| Formula | Symmetry | lab value | Theory | Result |
|---|---|---|---|---|
| potassium copper selenide (K3Cu8Se6) | C2/m | - | r2SCAN meta-GGA | unscreened intraband plasma energy 1.58 eV; lowest bare plasma energy over all polarisations 0.49 eV; lowest plasmon energy ħω_pl 13.99 eV; fraction of incident sunlight absorbed by an opaque specimen 75 %; visible light transmittance of a 10 nm film 62 %; spectral extent of optical hyperbolicity 0.41 eV |
| yttrium gold tin selenide (YAuSnSe3) | Pnma | - | r²SCAN+rVV10 | heat of formation -1.0 eV per atom |
| SrRhPdGa2 intermetallic | P4/nmm | - | r2SCAN meta-GGA | electric field gradient (EFG) Vzz at strontium nuclei 0.74 ×10²¹ V/m²; ηQ(Sr) 0.00; absolute value of the nuclear quadrupole coupling constant of strontium 5.43 MHz; highest Sr NQR frequency 0.906 MHz; electric field gradient (EFG) Vzz at rhodium nuclei -3.46 ×10²¹ V/m²; ηQ(Rh) 0.00 |
| strontium nickel germanide (SrNiGe) | Pnma | - | r2SCAN meta-GGA | electric field gradient (EFG) Vzz at strontium nuclei -4.05 ×10²¹ V/m²; ηQ(Sr) 0.58; absolute value of the nuclear quadrupole coupling constant of strontium 29.8 MHz; highest Sr NQR frequency 4.84 MHz; electric field gradient (EFG) Vzz at nickel nuclei -2.91 ×10²¹ V/m²; ηQ(Ni) 0.57 |
| Cs2Ac2PuO6 | C2/m | - | r²SCAN+U | energy above hull (E_hull) 48 meV per atom; crystallographic density Dx 6.82 g cm⁻³ |
| potassium cerium thulium sulfide (K3Ce2TmS6) | C2/m | - | r²SCAN+rVV10 | me* (12° from c*) 1.6 mₑ; electron mass transverse to that direction 2.1 mₑ |
| Y4Au2In5 intermetallic | P2/m | - | r2SCAN meta-GGA | 400–700 nm absorption cross section per volume of a sphere in water in the small-particle limit 18 μm²/μm³; 700–1350 nm absorption cross section per volume of a sphere in water in the small-particle limit 5.9 μm²/μm³ |
| Sr3Pt3Zn | Cmcm | - | r2SCAN meta-GGA | Sr 4d PDOS at EF (states/eV/Sr atom) 0.37; Pt 5d PDOS at EF (states/eV/Pt atom) 0.19; Zn 3d PDOS at EF (states/eV/Zn atom) 0.009 |
| potassium manganese oxide (K4MnO4) | P-1 | - | r²SCAN+U | onset of opposite-spin states below the top of the valence band 1.59 eV; spin splitting between the conduction band edges 0.96 eV |
| VMnCo2 intermetallic | P4/mmm | - | r2SCAN meta-GGA | 400–700 nm absorption cross section per volume of a sphere in water in the small-particle limit 9.2 μm²/μm³; 700–1350 nm absorption cross section per volume of a sphere in water in the small-particle limit 3.2 μm²/μm³ |
| NaNpWO4(SO4) | C2 | - | r²SCAN+U | magnetization 0.30 T |
| schuetteite (basic mercuric sulfate) | P3_1 | Hg3O2(SO4) (schuetteite, P3121): density = 8.36 g/cm³ (calculated from cell, X-ray cell) | r2SCAN meta-GGA | modulus of rigidity (G) 15.3 GPa; elastic modulus (E) 42.1 GPa; ν 0.38; crystallographic density Dx 8.22 g cm⁻³; incompressibility K 43.3 GPa; universal anisotropy 2.8 |
| SrRu2BP | I4mm | - | r2SCAN meta-GGA | single-crystal elastic constant C11 247 GPa; single-crystal elastic constant C12 77.4 GPa; single-crystal elastic constant C13 44.7 GPa; single-crystal elastic constant C33 109 GPa; single-crystal elastic constant C44 32.5 GPa; single-crystal elastic constant C66 123 GPa |
| yttrium fluorocarbonate (Y(CO3)F) | P-62m | - | r2SCAN meta-GGA | number of electrons in occupied 2p states per F atom 5.6; mean energy of the filled fluorine 2p states measured from the valence band edge -4.22 eV |
| Sc2GeAt2 | R-3m | - | r²SCAN+rVV10 | energy separation between the two highest valence bands 0.00 eV |
| MgCo(OH)2Cl2 | P3m1 | - | r²SCAN+U+rVV10 | number of electrons in occupied 3d states per Co atom 7.2; mean energy of the filled cobalt 3d states measured from the valence band edge -2.69 eV; number of electrons in occupied 2p states per O atom 5.2; mean energy of the filled oxygen 2p states measured from the valence band edge -3.81 eV; number of electrons in occupied 1s states per H atom 0.3; mean energy of the filled hydrogen 1s states measured from the valence band edge -6.28 eV |
| Ca3Ni8In intermetallic | R3m | - | r2SCAN meta-GGA | magnetic moment per atom 0.1 μ_B/atom |
| cesium protactinium sulfide (Cs2PaS3) | C2/m | - | r²SCAN+rVV10 | highest spin moment in any atom-centred sphere 0.95 μB |
| barium calcium tin chloride (BaCaSnCl6) | P-31c | - | r²SCAN+rVV10 | absolute value of the nuclear quadrupole coupling constant of chlorine 9.28 MHz; highest Cl NQR frequency 5.22 MHz |
| C12H24Cl4CuN6O8S2 | P-1 | - | HSE06 hybrid DFT | theoretical electronic band gap 3.2 eV |
| rubidium manganese scandium telluride (Rb3MnSc3Te8) | R-3m | - | r²SCAN+rVV10 | magnetization 0.075 T; spin polarization P at the Fermi energy 50 % |
| MgCO3·3H2O | P2_1/c | - | r²SCAN+rVV10 | single-crystal elastic constant C46 0.5 GPa |
| lanthanum yttrium telluride (LaY2Te3) | P-3m1 | - | r²SCAN+rVV10 | mean atomic volume 30 Å³ per atom |
| Tm2Ni2In intermetallic | Cmmm | - | r2SCAN meta-GGA | unscreened intraband plasma energy 4.65 eV; lowest bare plasma energy over all polarisations 2.83 eV; lowest plasmon energy ħω_pl 12.84 eV; plasmonic quality factor −ε1/ε2 at 633 nm 0.41; fraction of incident sunlight absorbed by an opaque specimen 39 %; visible light transmittance of a 10 nm film 32 % |